Simulation summary

[DFT (PBEsol)] Zn6S2SeTe3 (P3m1): a = 4.066 Å, cell length c = 20.03 Å
[PET-OMAD-S (machine-learned potential)] monoclinic SnGeS3Se (C2/m, monoclinic): G_VRH = 29.26 GPa, VRH Young's modulus = 71.78 GPa, maximum phonon frequency at Γ (simulation cell) = 325.9 cm⁻¹, E_mix (ref. Sn2S3Se and Ge2S3Se, both R-3m) = 12.87 meV per atom, Hill-averaged Poisson ratio = 0.227, speed of sound (longitudinal, polycrystalline) = 4.199 km/s